Calculated properties

Ga2Te5 (space group C2/m) by r2SCAN+rVV10 shifted to the HSE06 gap -> refractive index for 589 nm light polarised at an angle of 58° to the a-axis 3.24, 589 nm refractive index for polarization 22° off the c-axis 5.21, RI at 589 nm (along b) 6.27
Li2Zr(PO4)2 (space group P-3) by r2SCAN shifted to the HSE06 gap -> ordinary index no at 589 nm (E ⊥ c) 1.69, n (E ∥ c, λ = 589 nm) 1.71
LaCeAg₂O₂Te₂ (space group P4mm) by r2SCAN shifted to the HSE06 gap -> ordinary index no at 589 nm (E ⊥ c) 2.67, n (E ∥ c, λ = 589 nm) 2.72
YBiOSe2 (space group P4/nmm) by r2SCAN+rVV10 shifted to the HSE06 gap -> ordinary index no at 589 nm (E ⊥ c) 4.81, n (E ∥ c, λ = 589 nm) 3.42
CuAsTeSe (space group R3m) by r2SCAN+rVV10 shifted to the HSE06 gap -> ordinary index no at 589 nm (E ⊥ c) 3.59, n (E ∥ c, λ = 589 nm) 2.81
CrSbPoO6 (space group P-31c) by r2SCAN+U shifted to the HSE06 gap -> ordinary index no at 589 nm (E ⊥ c) 2.34, n (E ∥ c, λ = 589 nm) 2.30
alpha-Zr₂N₂S by r2SCAN shifted to the HSE06 gap -> ordinary index no at 589 nm (E ⊥ c) 3.00, n (E ∥ c, λ = 589 nm) 2.96
SrTe2F10 (space group C2/c) by r2SCAN+rVV10 shifted to the HSE06 gap -> refractive index for 589 nm light polarised at an angle of 10° to the a-axis 1.61, RI at 589 nm (along b) 1.67, n(589 nm) nearly ⊥ ab 1.70
LaMo₂F₁₁ (space group Ibam) by r2SCAN+U shifted to the HSE06 gap -> index of refraction for a-polarized light (589 nm) 1.65, RI at 589 nm (along b) 1.66, n (E ∥ c, λ = 589 nm) 1.64
Ca₂Sb₂O₂Se₃ (space group C2/m) by r2SCAN shifted to the HSE06 gap -> 589 nm refractive index for polarization 6° off the c-axis 2.47, RI at 589 nm (along b) 5.36, refractive index n for 589 nm light polarised nearly normal to the b–c plane 5.12
KAg₂Br₃ (space group Pmmn) by r2SCAN+rVV10 shifted to the HSE06 gap -> index of refraction for a-polarized light (589 nm) 2.00, RI at 589 nm (along b) 1.99, n (E ∥ c, λ = 589 nm) 1.98
LiAgMnCl4 (space group Imma) by r2SCAN+U shifted to the HSE06 gap -> index of refraction for a-polarized light (589 nm) 1.81, RI at 589 nm (along b) 1.83, n (E ∥ c, λ = 589 nm) 1.83